First-principles data

We ran r²SCAN+rVV10 with HSE06 band edges on a vertical PtSSe/MoTe2 heterostructure of monolayers (remark: this method failed a lab check: barrier for holes) and found that its VBO (MoTe2 − PtSSe) is 0.867 eV.
We ran r²SCAN+rVV10 with HSE06 band edges on Sb2Te3 on PtSTe (remark: this method failed a lab check: barrier for holes) and found that its VBO (PtSTe − Sb2Te3) is 0.114 eV.
We ran r²SCAN+rVV10 with HSE06 band edges on a vertical PtS2/HfS2 heterostructure of monolayers (remark: this method failed a lab check: barrier for holes) and found that its VBO (HfS2 − PtS2) is 0.033 eV.
We ran r²SCAN+rVV10 with HSE06 band edges on a vertical MoxW1−xSe2 (x = 0.5)/WTe2 heterostructure of monolayers (remark: this method failed a lab check: barrier for holes) and found that its VBO (WTe2 − Mo0.5W0.5Se2) is 0.699 eV.
We ran r²SCAN+rVV10 with HSE06 band edges on a vertical HfSSe/MoS2 heterostructure of monolayers (remark: this method failed a lab check: barrier for holes) and found that its VBO (MoS2 − HfSSe) is -0.041 eV.
When a vertical MoS2/BiOI heterostructure of monolayers is calculated with r²SCAN+rVV10 with HSE06 band edges (remark: this method failed a lab check: barrier for holes), the VBO (BiOI − MoS2) is -0.557 eV.
When a vertical HfSe3/In2Se3-oct heterostructure of monolayers is calculated with r²SCAN+rVV10 with HSE06 band edges (remark: unreliable, as it has next to no gap; this method failed a lab check: barrier for holes), the VBO (In2Se3-oct − HfSe3) is -0.972 eV.
When GaSe on MgPSe3 is calculated with r²SCAN+rVV10 with HSE06 band edges (remark: this method failed a lab check: barrier for holes), the VBO (MgPSe3 − GaSe) is -0.257 eV.
When a vertical MoxW1−xS2 (x = 0.5)/MoTe2 heterostructure of monolayers is calculated with r²SCAN+rVV10 with HSE06 band edges (remark: this method failed a lab check: barrier for holes), the VBO (MoTe2 − Mo0.5W0.5S2) is 0.924 eV.
When a vertical WSi2N4/WSeS heterostructure of monolayers is calculated with r²SCAN+rVV10 with HSE06 band edges (remark: this method failed a lab check: barrier for holes), the VBO (WSeS − WSi2N4) is -0.215 eV.
When Mo0.25W0.75Se2 on HfS2 is calculated with r²SCAN+rVV10 with HSE06 band edges (remark: this method failed a lab check: barrier for holes), the VBO (HfS2 − Mo0.25W0.75Se2) is -1.493 eV.
We ran r²SCAN+rVV10 with HSE06 band edges on a vertical PtSeS/PtTeSe heterostructure of monolayers (remark: this method failed a lab check: barrier for holes) and found that its VBO (PtTeSe − PtSeS) is 0.978 eV.
When Mo0.25W0.75Te2 on WTeSe is calculated with r²SCAN+rVV10 with HSE06 band edges (remark: this method failed a lab check: barrier for holes), the VBO (WTeSe − Mo0.25W0.75Te2) is -0.526 eV.
We ran r²SCAN+rVV10 with HSE06 band edges on a vertical PtS2/WSeTe heterostructure of monolayers (remark: this method failed a lab check: barrier for holes) and found that its VBO (WSeTe − PtS2) is 2.115 eV.
When a vertical GeI2/MoTe2 heterostructure of monolayers is calculated with r²SCAN+rVV10 with HSE06 band edges (remark: this method failed a lab check: barrier for holes), the VBO (MoTe2 − GeI2) is 1.197 eV.
When a vertical WTeSe/ZrSe2 heterostructure of monolayers is calculated with r²SCAN+rVV10 with HSE06 band edges (remark: this method failed a lab check: barrier for holes), the VBO (ZrSe2 − WTeSe) is -0.528 eV.
We ran r²SCAN+rVV10 with HSE06 band edges on a vertical ZrSeS/PtTeSe heterostructure of monolayers (remark: this method failed a lab check: barrier for holes) and found that its VBO (PtTeSe − ZrSeS) is 0.555 eV.
We ran r²SCAN+rVV10 with HSE06 band edges on BiOBr on Bi2Te3 (remark: this method failed a lab check: barrier for holes) and found that its VBO (Bi2Te3 − BiOBr) is 2.330 eV.
We ran r²SCAN+rVV10 with HSE06 band edges on a vertical SnSe2/PtTeS heterostructure of monolayers (remark: this method failed a lab check: barrier for holes) and found that its VBO (PtTeS − SnSe2) is 0.116 eV.
When PtTe2 on HfS2 is calculated with r²SCAN+rVV10 with HSE06 band edges (remark: unreliable, as it has next to no gap; this method failed a lab check: barrier for holes), the VBO (HfS2 − PtTe2) is -2.072 eV.
When a vertical In2Se3-oct/GaSe heterostructure of monolayers is calculated with r²SCAN+rVV10 with HSE06 band edges (remark: this method failed a lab check: barrier for holes), the VBO (GaSe − In2Se3-oct) is 0.440 eV.
When a vertical In2Se3-oct/HfSeS heterostructure of monolayers is calculated with r²SCAN+rVV10 with HSE06 band edges (remark: this method failed a lab check: barrier for holes), the VBO (HfSeS − In2Se3-oct) is 0.750 eV.
When SnS2 on In2Se3-oct is calculated with r²SCAN+rVV10 with HSE06 band edges (remark: this method failed a lab check: barrier for holes), the VBO (In2Se3-oct − SnS2) is 0.487 eV.
When a vertical MoSSe/PdS2 heterostructure of monolayers is calculated with r²SCAN+rVV10 with HSE06 band edges (remark: this method failed a lab check: barrier for holes), the VBO (PdS2 − MoSSe) is -0.613 eV.